First-principles data

amorphous indium gallium zinc oxide with an atomic ratio of In:Ga:Zn = 1:3:6, H on metal at interstitial H (charge -1) by HSE06 on r²SCAN geometries (remark: such values missed their lab check, which had only other elements; a learned potential made the glass; some sites include a lasting rearrangement of the glass; most sites probably have a lower form) -> magnitude of the ²H NQCC C_Q, 32-site average 0.061 MHz, min abs(C_Q) for ²H over 32 sites 0.038 MHz, magnitude of the ²H NQCC C_Q, highest of 32 sites 0.078 MHz, spread (1 s.d.) in the absolute value of the nuclear quadrupole coupling constant C_Q of ²H among 32 sites 0.013 MHz, magnitude of the ²H quadrupole coupling constant C_Q (e²qQ/h), mean of 6 sites bonded to 1 Ga and 1 Zn 0.062 MHz, magnitude of the ²H quadrupole coupling constant C_Q (e²qQ/h), mean of 4 sites bonded to 1 In and 1 Zn 0.068 MHz
amorphous gallium zinc oxide with an atomic Ga:Zn ratio of 5:1, hydroxyl's H at interstitial H (charge -1; with two electrons trapped on metals) by HSE06 on r²SCAN geometries (remark: such values missed their lab check, which had only other elements; a learned potential made the glass; some sites may ionize in a larger cell; some sites aren't minima in HSE06; most sites include a lasting rearrangement of the glass) -> ²H C_Q magnitude (mean of the 7 sites on O bonded to 1 Ga and 1 Zn) 0.277 MHz
amorphous In-Ga-Zn oxide (In:Ga:Zn = 3:2:1), hydroxyl's H at interstitial H (charge +1) by HSE06 on r²SCAN geometries (remark: such values missed their lab check, which had only other elements; a learned potential made the glass; some sites include a lasting rearrangement of the glass) -> ²H C_Q magnitude (mean of the 8 sites on O bonded to 2 In and 1 Ga) 0.234 MHz, ²H C_Q magnitude (mean of the 4 sites on O bonded to 2 In and 1 Zn) 0.246 MHz, ²H C_Q magnitude (mean of the 5 sites on O bonded to 1 In and 1 Ga) 0.197 MHz
amorphous InGaZnO4 of low density (5.24 g/cm³), hydroxyl's H at interstitial H (charge -1; with two electrons trapped on metals) by LAK on r²SCAN geometries (remark: such values missed their lab check, which had only other elements; a learned potential made the glass; some sites may ionize in a larger cell; some sites aren't minima in HSE06; most sites include a lasting rearrangement of the glass; most sites are probably less stable than at charge +1) -> magnitude of the ²H NQCC C_Q, 34-site average 0.265 MHz, min abs(C_Q) for ²H over 34 sites 0.165 MHz, magnitude of the ²H NQCC C_Q, highest of 34 sites 0.318 MHz, spread (1 s.d.) in the absolute value of the nuclear quadrupole coupling constant C_Q of ²H among 34 sites 0.042 MHz